DFT results

With r2SCAN meta-GGA, we obtain for an In atom (with a share of the trapped electrons; neighbours O at 2.14, 2.14, 2.20 and 2.31 Å; nearest metal Ga at 2.78 Å; 1.9 Å from the defect) at an O vacancy (charge 0; the missing O was bonded to 1 In, 1 Ga and 1 Zn; nearest metals Ga at 1.5 Å, In at 1.9 Å, Zn at 2.2 Å, Ga at 3.3 Å and Ga at 3.4 Å) in low-density amorphous InGaZnO4 (4.75 g/cm³) (remark: such values missed their lab check, which had only other elements; a learned potential made the glass; the sign means little, as η is near 1) a QCC C_Q for In-115 of 214 MHz and a η (EFG) of 0.84.